First-principles data

## Mo3Si [Pm-3n], Ge on Si's site, rich limits set by the pure elements or spontaneous vacancies, ignoring other compounds
optB86b-vdW on r2SCAN geometries results
remark: not checked against measurements
defect formation energy of dissolved Ge, Mo-rich chemical potentials, bulk Ge reference: -0.61 eV
defect formation energy of dissolved Ge, Si-rich chemical potentials, bulk Ge reference: 0.61 eV

## amorphous multicomponent oxide with In, Ga and Zn cations in a mole ratio of 2:1:3, O atom (neighbours In at 2.05 Å (which has 6 O), In at 2.07 Å (6 O), In at 2.29 Å (5 O), In at 2.50 Å (4 O); 3.19 Å from the defect) at an O vacancy holding one H (charge -1; as H on metal; the missing O was bonded to 2 In and 2 Zn; nearest metals In at 1.4 Å, In at 2.3 Å, Zn at 2.4 Å, Zn at 3.1 Å and Zn at 3.1 Å)
HSE06 on r2SCAN geometries results
remark: such values missed their lab check; a learned potential made the glass; it may ionize in a larger cell; metals trap two of the electrons, and in HSE06 such forms are almost never as stable as charge +1
¹⁷O QCC (C_Q): 4.07 MHz
quadrupolar asymmetry parameter η_Q: 0.38

## zinc blende indium monophosphide [F-43m, No. 216], point defect Nb_{In}, charge-state-specific ground-state geometry
DD-r2SCAN results
algebraically smallest eigenvalue of P_ij, the elastic dipole tensor, in the +1 charge state with E_F at the valence-band edge (positive if the crystal expands): -1.3 eV
intermediate principal value of the force dipole tensor (elastic dipole, positive for dilation of the crystal) in the +1 charge state, E_F at the valence band top: -1.3 eV
maximum eigenvalue of the elastic dipole tensor P_ij for q = +1 and E_F = E_VBM (positive = expansive): -0.4 eV

## wurtzite beryllium monoxide, point defect B_{i}, charge state +3, free-carrier scattering neglected, directionally averaged
PBEsol (partly with r2SCAN force constants) + T-matrix and Boltzmann transport results
remark: the same calculation in r2SCAN missed its lab check on dopants that give free carriers; the defect's scattering is probably a little low
lattice thermal conductivity κ_L (300 K, 1e17 defects/cm³): 370 W/mK
lattice thermal conductivity at 300 K for a defect concentration of 1 × 10¹⁸ cm⁻³: 363 W/mK
κ_L at 300 K with 1 × 10¹⁹ defects/cm³: 309 W/mK
κ_latt(300 K) at a defect concentration of 1×10²⁰ cm⁻³: 156 W/mK
κ_L at 300 K with 1 × 10²¹ defects/cm³: 61.0 W/mK

## low quartz (silicon(IV) oxide), (O_{i} + Hf_{Si}) complex, charge +2, spin 1, about C1 symmetry, nucleus: Hf with 6 O at 1.89 to 2.62 Å, part of the defect, 3.44 Å from the atom with the most spin
HSE06 results
remark: the isotropic part lacks core polarization
isotropic hyperfine coupling constant of ¹⁷⁷Hf: -0.72 MHz
dipolar ¹⁷⁷Hf hyperfine coupling constant T (A∥ = a_iso + 2T): 0.04 MHz

## α-diarsenic triselenide, point defect Ni_{i}
HSE06 results
remark: a lower state may be missing; less sure for a partly filled d or f shell; this method missed its lab check
trap level E_t − E_v (2+/+): 0.53 eV
trap depth E_c − E_t (2+/+): 1.51 eV
trap level E_t − E_v (+/0): 1.37 eV
donor ionization energy (+/0): 0.66 eV

## ScAl [Pm-3m, No. 221], solute Y atoms, Δμ_i ≤ 0 and vacancy E_f ≥ 0 as the only bounds on the rich limits, no limits from other compounds
PBEsol on r2SCAN geometries results
remark: the same calculation in r2SCAN missed its lab check; this route is in doubt
Sc-rich equilibrium activation enthalpy of diffusion via V_Sc, with its most stable site as the zero of energy: 2.87 eV
activation energy for Al-vacancy-mediated diffusion at equilibrium under Sc-rich conditions, referenced to the most stable site: 3.55 eV
activation energy for Sc-vacancy-mediated diffusion at equilibrium under Al-rich conditions, referenced to the most stable site: 1.94 eV
Al-rich equilibrium activation enthalpy of diffusion via V_Al, with its most stable site as the zero of energy: 6.35 eV

## the gas-phase dissociative electron attachment e⁻ + WOCl4(NCMe) → WCl4(NCMe)⁻ (rearranged) + O, NCMe: acetonitrile
ωB97M-V//ωB97X-D3(BJ) results
remark: not checked against measurements
thermochemical threshold E_th(0 K): 3.34 eV

## CO-precovered (3.6 nm⁻²), Si-terminated CoSi2(111) with adsorbed SiH3N(CH3)2, periodic surface cell of 1.12 square nanometres
rev-vdW-DF2 results
d_min(N–Si), adsorbate N to surface Si: 2.09 Å
C–N bond length in the adsorbate: 1.49 Å
N–Si bond length in the adsorbate: 1.83 Å
maximum Si-H bond length within the adsorbate: 1.49 Å

## wolfram [Pm-3n, No. 223], Zn diffusing by the vacancy mechanism, W-site substitutional–vacancy pair, vacancy also on the W site
PBEsol on r2SCAN geometries results
remark: not checked against measurements
migration barrier in all three dimensions: 2.89 eV
peak energy of the highest impurity–vacancy exchange step, measured from the most strongly bound impurity–vacancy pair: 1.42 eV
E_b(solute–vacancy), with E_b > 0 for attraction: 0.18 eV

## one Ta adatom on strained Al(111) (ε_xx = ε_yy = +3%)
transition-state theory on PBEsol results
remark: not checked against measurements; the prefactor is assumed, and may be tenfold off; only a scale, as the barrier is under 3 kT
single-path rate of place exchange between adatom and surface atom at 250 °C: 6.7e+11 s⁻¹
single-path rate of place exchange between adatom and surface atom at 400 °C: 1.6e+12 s⁻¹

## initially bare hexagonal La2O3(0001) after adsorption of 3.3 HF per nm², removal of one surface atom as LaF3(g), in-plane supercell area: 1.20 nm2
rev-vdW-DF2//r2SCAN+rVV10 results
remark: not checked against measurements; a rebuilt layer, which a real surface needn't reach; an upper bound
ΔE_rem (minimum over sites found, any ligands supplied by the surface): 8.09 eV